{"compound": "diffusion of the interstitial C along the coincidence interface of NiAl(110) with Si-terminated 3C-SiC(111)", "system": "domain-matched at 10:14 surface unit cells, 10.9° twist, SiC carrying strains of 1.4% and -0.6%", "method": "PBEsol", "remark": "the same calculation in r2SCAN missed its lab check; an idealized interface", "energy of the defect at the boundary minus that of the same defect in bulk NiAl [eV]": -2.04}